| Formula | Symmetry | Theory | Bulk modulus [GPa] |
|---|---|---|---|
| Y3Sc2In2N7 | R-3m | DFT (PBEsol) | 182 |